Computed values

## CsRbMg3SiAs4 in P2, +1.5% shear deformation between [010] and [100]
PBEsol results
remark: doubtful
total (electronic + ionic) dielectric constant: 14

## GaScInN3 in P2/m
PBEsol results
minimum optical phonon frequency ω_min at the Γ point (imaginary modes negative): -138.5 cm⁻¹